Simulation summary

crystal & symmetry & theory & remark & total energy with respect to the Imm2-ordered phase [meV per atom] \\
\hline
BaPbTiSnO6 & Aem2 & HSEsol & doubtful: it includes the strain energy of another functional's geometry & 3.122 \\